Calculated properties

an extra F atom in amorphous WSi2, in one cell, at the most stable site, with nearby atoms Si 1.68, Si 2.22, Si 2.74 Å away; r²SCAN (remark: a learned potential made the glass); vibrational frequency of F in the fixed host (lowest of three modes): 189 cm⁻¹; vibrational frequency of F in the fixed host (middle of three modes): 232 cm⁻¹; vibrational frequency of F in the fixed host (highest of three modes): 515 cm⁻¹
F/Mo3Si(110) (Si-terminated surface), least strongly bound atom of the F adlayer (10.3 nm⁻², 7 per cell), lowest-energy site, other adatoms remaining on the surface; rev-vdW-DF2 (remark: metastable, as a structure with another adatom moved lies lower); vibrational frequency of F in the fixed host (lowest of three modes): 151 cm⁻¹; vibrational frequency of F in the fixed host (middle of three modes): 170 cm⁻¹; vibrational frequency of F in the fixed host (highest of three modes): 560 cm⁻¹